According to transition-state theory on HSE06-D3(BJ)//r2SCAN+rVV10, the reaction C2H3O2* + NH3 → AcOH + NH2* at a full inhibitor layer of acetic acid (bound by AcOH + OH* → C2H3O2* + H2O; 0.7 per nm²) on methyl-functionalized amorphous SiO2 (model of SiOCH) with 2.8 Si-CH3/nm² and 1.4 OH/nm² (lateral cell area 1.45 nm², under 10 Pa of gas) (remark: r2SCAN+rVV10 missed its lab check on layers' densities and losses; one patch of a glass that a learned potential made; the slab may have a lower form) has a log10 of the net rate per site in s⁻¹ at 150 °C, for this reaction in the absence of competing ones of -3.7, a log10 of the net rate per site in s⁻¹ at 250 °C, for this reaction in the absence of competing ones of -2.9, a log10 of the net rate per site in s⁻¹ at 350 °C, for this reaction in the absence of competing ones of -2.4 and a log10 of the net rate per site in s⁻¹ at 450 °C, for this reaction in the absence of competing ones of -2.0.
According to transition-state theory on HSE06-D3(BJ)//r2SCAN+rVV10, the reaction [CH3O3S]* + MoO2Cl2 → Cl* + [CH3O3S]MoO2Cl at a full inhibitor layer of methanesulfonic acid (bound by MeSO3H + NH2* → CH3SO3* + NH3; 3.4 per nm²) on a-Si3N4 surface bearing 4.3 NH2 groups and 4.3 NH groups per nm² (lateral cell area 1.16 nm², under 10 Pa of gas) (remark: not checked against measurements; from a constrained structure, not a true saddle; its edge-sharing tetrahedra may be unusually reactive; one patch of a glass that a learned potential made; the slab has a lower form; with estimated vibrations) has a log10 of the net rate per site in s⁻¹ at 250 °C, for this reaction in the absence of competing ones of -15.9, a log10 of the net rate per site in s⁻¹ at 400 °C, for this reaction in the absence of competing ones of -12.5 and a log10 of the net rate per site in s⁻¹ at 550 °C, for this reaction in the absence of competing ones of -10.3.
At the transition-state theory on rev-vdW-DF2//r2SCAN+rVV10 level, the reaction Hf(NMe2)4 → C8H23HfN4* + H* (by C-H scission, with the H going to the surface's N; Hf(NMe2)4 = tetrakis(dimethylamido)hafnium) on clean TiN(100) (lateral cell area 1.16 nm², under 10 Pa of gas) (remark: this method missed its lab check on sticking probabilities; crowded by its periodic images; the product can fall back, so it assumes a further step that takes 1 s; with estimated vibrations) shows a log10 of the net rate per site in s⁻¹ at 150 °C, for this reaction in the absence of competing ones of -13.8, a log10 of the net rate per site in s⁻¹ at 250 °C, for this reaction in the absence of competing ones of -11.5, a log10 of the net rate per site in s⁻¹ at 350 °C, for this reaction in the absence of competing ones of -10.2 and a log10 of the net rate per site in s⁻¹ at 450 °C, for this reaction in the absence of competing ones of -11.5.
At the transition-state theory on rev-vdW-DF2//r2SCAN+rVV10 level, the reaction O-[C4H12NSi]* + Ti(NMe2)4 → O-Ti(NMe2)3* + [C4H12NSi]NMe2* (Ti(NMe2)4 = tetrakis(dimethylamido)titanium) at a full inhibitor layer of bis(dimethylamino)dimethylsilane (bound by SiMe2(NMe2)2 + H* → SiC4H12N* + C2H7N; 2.0 per nm²) on amorphous TiO2 with 4.1 OH per nm² (1.46 nm² cell, gas at 10 Pa) (remark: not checked against measurements; from a constrained structure, not a true saddle; one patch of a glass that a learned potential made; the product can fall back, so it assumes a further step that takes 1 s; the true top may be higher; with estimated vibrations) shows a log10 of the net rate per site in s⁻¹ at 150 °C, for this reaction in the absence of competing ones of -19.6, a log10 of the net rate per site in s⁻¹ at 250 °C, for this reaction in the absence of competing ones of -19.5 and a log10 of the net rate per site in s⁻¹ at 350 °C, for this reaction in the absence of competing ones of -19.4.
According to transition-state theory on rev-vdW-DF2//r2SCAN+rVV10, the reaction Cl* + H2 → H* + HCl on Cu(100), with half a layer of Cl in fourfold hollows (c(2×2)) (1.01 nm² cell, gas at 10 Pa) (remark: r2SCAN+rVV10 missed its lab check on barriers) has a log10 of the net rate per site in s⁻¹ at 150 °C, for this reaction in the absence of competing ones of -12.9, a log10 of the net rate per site in s⁻¹ at 250 °C, for this reaction in the absence of competing ones of -9.9, a log10 of the net rate per site in s⁻¹ at 350 °C, for this reaction in the absence of competing ones of -7.9 and a log10 of the net rate per site in s⁻¹ at 450 °C, for this reaction in the absence of competing ones of -6.5.
According to transition-state theory on r2SCAN+rVV10, the reaction NH2* + Hacac → acac* + NH3 (Hacac = acetylacetone (enol)) on AlN(0001), with NH2 on three in four of the top Al atoms and NH3 on the rest (1.00 nm² cell, gas at 10 Pa) (remark: this method missed its lab check on sticking probabilities; an upper limit; from a constrained structure, not a true saddle; the polar slab has an unscreened field; with estimated vibrations) has a log10 of the net rate per site in s⁻¹ at 150 °C, for this reaction in the absence of competing ones of -39.4, a log10 of the net rate per site in s⁻¹ at 250 °C, for this reaction in the absence of competing ones of -31.8, a log10 of the net rate per site in s⁻¹ at 350 °C, for this reaction in the absence of competing ones of -26.7 and a log10 of the net rate per site in s⁻¹ at 450 °C, for this reaction in the absence of competing ones of -22.9.
At the transition-state theory on optB88-vdW//r2SCAN+rVV10 level, the reaction [C8H17S]* + Mo(CO)6 → [C8H17S]Mo(CO)5* + CO at a full inhibitor layer of 1-octanethiol (bound by OctSH → C8H17S* + ½ H2; 5.9 per nm²), less one molecule per cell, on bare Mo(110) (1.54 nm² cell, gas at 10 Pa) (remark: not checked against measurements; a structure isn't fully relaxed; from a constrained structure, not a true saddle; the final products' energy is unknown; the reference layer relaxed to a lower form; with estimated vibrations) shows a log10 of the net rate per site in s⁻¹ at 150 °C, for this reaction in the absence of competing ones of -36.5, a log10 of the net rate per site in s⁻¹ at 250 °C, for this reaction in the absence of competing ones of -30.2 and a log10 of the net rate per site in s⁻¹ at 350 °C, for this reaction in the absence of competing ones of -25.9.
According to transition-state theory on rev-vdW-DF2//r2SCAN+rVV10, the reaction [C2F3O2]* + HfCp(NMe2)3 → NMe2* + [C2F3O2]Hf(C5H5)(NMe2)2* (HfCp(NMe2)3 = (cyclopentadienyl)tris(dimethylamido)hafnium) at a full inhibitor layer of CF3COOH (bound by CF3COOH → C2O2F3* + ½ H2; 6.3 per nm²), less one molecule per cell, on pristine Ru(0001) (lateral cell area 1.57 nm², under 10 Pa of gas) (remark: not checked against measurements; from a constrained structure, not a true saddle; the adsorbed precursor is ionized, so this holds only at about one per cell; the final products' energy is unknown; with estimated vibrations) has a log10 of the net rate per site in s⁻¹ at 150 °C, for this reaction in the absence of competing ones of -57.9, a log10 of the net rate per site in s⁻¹ at 250 °C, for this reaction in the absence of competing ones of -48.2 and a log10 of the net rate per site in s⁻¹ at 350 °C, for this reaction in the absence of competing ones of -41.6.
According to transition-state theory on rev-vdW-DF2//r2SCAN+rVV10, the reaction O-H* + HfCl4 → O-HfCl3* + HCl on Si(100)-(2×1), with one OH and one H on each dimer, and every OH on the same side of the row (1.18 nm² cell, gas at 10 Pa) (remark: this method missed its lab check on sticking probabilities) has a log10 of the net rate per site in s⁻¹ at 150 °C, for this reaction in the absence of competing ones of 3.9, a log10 of the net rate per site in s⁻¹ at 250 °C, for this reaction in the absence of competing ones of 3.2, a log10 of the net rate per site in s⁻¹ at 350 °C, for this reaction in the absence of competing ones of 2.6 and a log10 of the net rate per site in s⁻¹ at 450 °C, for this reaction in the absence of competing ones of 2.1.
At the transition-state theory on rev-vdW-DF2//r2SCAN+rVV10 level, the reaction aniline → C6H7N(H)* (in which the surface's O-H bond parts, with what it took from the surface in brackets) on W native oxide, modeled as a-WO3 with 4.1 OH/nm² (lateral cell area 1.46 nm², under 10 Pa of gas) (remark: this method missed its lab check on sticking probabilities; no saddle was found; one patch of a glass that a learned potential made; the product can fall back, so it assumes a further step that takes 1 s) shows a log10 of the net rate per site in s⁻¹ at 150 °C, for this reaction in the absence of competing ones of -0.1, a log10 of the net rate per site in s⁻¹ at 250 °C, for this reaction in the absence of competing ones of -2.7, a log10 of the net rate per site in s⁻¹ at 350 °C, for this reaction in the absence of competing ones of -4.5 and a log10 of the net rate per site in s⁻¹ at 450 °C, for this reaction in the absence of competing ones of -5.8.
At the transition-state theory on optB88-vdW//r2SCAN+rVV10 level, the reaction Hf(NMe2)4 → HfC8H24N4(H)* (in which the surface's O-H bond parts, with what it took from the surface in brackets; Hf(NMe2)4 = tetrakis(dimethylamido)hafnium) at a full inhibitor layer of methanethiol (bound by MeSH + OH* → CH3S* + H2O; 3.3 per nm²) on a-HfO2 with an OH site density of 6.7 sites/nm² (lateral cell area 1.19 nm², under 10 Pa of gas) (remark: not checked against measurements; from a constrained structure, not a true saddle; one patch of a glass that a learned potential made; the product can fall back, so it assumes a further step that takes 1 s; with estimated vibrations) shows a log10 of the net rate per site in s⁻¹ at 150 °C, for this reaction in the absence of competing ones of -0.7, a log10 of the net rate per site in s⁻¹ at 250 °C, for this reaction in the absence of competing ones of -4.6 and a log10 of the net rate per site in s⁻¹ at 350 °C, for this reaction in the absence of competing ones of -7.2.
At the transition-state theory on HSE06-D3(BJ)//r2SCAN+rVV10 level, the reaction MoCl5 → MoCl4* + Cl* at a full inhibitor layer of butanoic acid (bound by nPrCOOH + OH* → C4H7O2* + H2O; 4.5 per nm²), less one molecule per cell, on a-Al2O3 with an OH site density of 7.2 sites/nm² (lateral cell area 1.11 nm², under 10 Pa of gas) (remark: not checked against measurements; no saddle was found; one patch of a glass that a learned potential made; the product can fall back, so it assumes a further step that takes 1 s; the products lie above the transition state; the reference layer relaxed to a lower form; the slab has a lower form; with estimated vibrations) shows a log10 of the net rate per site in s⁻¹ at 250 °C, for this reaction in the absence of competing ones of -13.7, a log10 of the net rate per site in s⁻¹ at 400 °C, for this reaction in the absence of competing ones of -12.8 and a log10 of the net rate per site in s⁻¹ at 550 °C, for this reaction in the absence of competing ones of -12.9.
At the transition-state theory on r2SCAN+rVV10 level, the reaction HfCp(NMe2)3 → Hf(C5H5)(NMe2)2* + NMe2* (HfCp(NMe2)3 = (cyclopentadienyl)tris(dimethylamido)hafnium) at a full inhibitor layer of C6H6 (bound by C6H6 → C6H5* + ½ H2; 2.7 per nm²) on pristine W(110) (lateral cell area 1.48 nm², under 10 Pa of gas) (remark: not checked against measurements; from a constrained structure, not a true saddle; the final products' energy is unknown; the inhibitors move aside, over an unknown barrier; with estimated vibrations) shows a log10 of the net rate per site in s⁻¹ at 150 °C, for this reaction in the absence of competing ones of -33.0, a log10 of the net rate per site in s⁻¹ at 250 °C, for this reaction in the absence of competing ones of -28.0 and a log10 of the net rate per site in s⁻¹ at 350 °C, for this reaction in the absence of competing ones of -24.7.
At the transition-state theory on optB88-vdW//r2SCAN+rVV10 level, the reaction BuSH → SBu* + H* (by S-H scission; BuSH = butanethiol) on model native oxide of Mo: a-MoO3, 4.1 OH nm⁻² (lateral cell area 1.46 nm², under 10 Pa of gas) (remark: r2SCAN+rVV10 missed its lab check on sticking probabilities; an upper limit; from a constrained structure, not a true saddle; one patch of a glass that a learned potential made; other bonds change too; the product can fall back, so it assumes a further step that takes 1 s; with estimated vibrations) shows a log10 of the net rate per site in s⁻¹ at 150 °C, for this reaction in the absence of competing ones of -12.5, a log10 of the net rate per site in s⁻¹ at 250 °C, for this reaction in the absence of competing ones of -12.9, a log10 of the net rate per site in s⁻¹ at 350 °C, for this reaction in the absence of competing ones of -13.1 and a log10 of the net rate per site in s⁻¹ at 450 °C, for this reaction in the absence of competing ones of -13.3.
According to transition-state theory on rev-vdW-DF2//r2SCAN+rVV10, the reaction pyridine → C5H4N* + H* (by C-H scission) on model of the native oxide film on cobalt, wurtzite CoO(0001) with bridging OH at a surface density of 5.7 nm⁻² (lateral cell area 1.40 nm², under 10 Pa of gas) (remark: this method missed its lab check on sticking probabilities; a by-product's leaving isn't counted; a lower path may exist; includes a rearrangement of the surface; other bonds change too; the product can fall back, so it assumes a further step that takes 1 s; this method nearly closes the oxide's gap) has a log10 of the net rate per site in s⁻¹ at 150 °C, for this reaction in the absence of competing ones of -3.6, a log10 of the net rate per site in s⁻¹ at 250 °C, for this reaction in the absence of competing ones of -5.3, a log10 of the net rate per site in s⁻¹ at 350 °C, for this reaction in the absence of competing ones of -6.5 and a log10 of the net rate per site in s⁻¹ at 450 °C, for this reaction in the absence of competing ones of -7.4.
According to transition-state theory on rev-vdW-DF2//r2SCAN+rVV10, the reaction O-H* + RuCp2 → O-Ru(C5H5)* + CpH (RuCp2 = bis(cyclopentadienyl)ruthenium) on Cu2O(100) with 5.6 bridging OH/nm² (model of native copper oxide) (lateral cell area 1.43 nm², under 10 Pa of gas) (remark: this method missed its lab check on sticking probabilities; with estimated vibrations) has a log10 of the net rate per site in s⁻¹ at 150 °C, for this reaction in the absence of competing ones of -15.3, a log10 of the net rate per site in s⁻¹ at 250 °C, for this reaction in the absence of competing ones of -12.3, a log10 of the net rate per site in s⁻¹ at 350 °C, for this reaction in the absence of competing ones of -10.3 and a log10 of the net rate per site in s⁻¹ at 450 °C, for this reaction in the absence of competing ones of -8.8.
According to transition-state theory on optB88-vdW//r2SCAN+rVV10, the reaction MoO2Cl2 → MoO2Cl* + Cl* at a full inhibitor layer of ethanol (bound by EtOH → C2H5O* + ½ H2; 4.2 per nm²) on pristine Pt(111) (lateral cell area 1.67 nm², under 10 Pa of gas) (remark: not checked against measurements; from a constrained structure, not a true saddle; the inhibitors move aside, over an unknown barrier; the product can fall back, so it assumes a further step that takes 1 s; the reference layer relaxed to a lower form; the top may be a constrained point on the way into the layer; with estimated vibrations) has a log10 of the net rate per site in s⁻¹ at 250 °C, for this reaction in the absence of competing ones of -10.3, a log10 of the net rate per site in s⁻¹ at 400 °C, for this reaction in the absence of competing ones of -10.9 and a log10 of the net rate per site in s⁻¹ at 550 °C, for this reaction in the absence of competing ones of -11.3.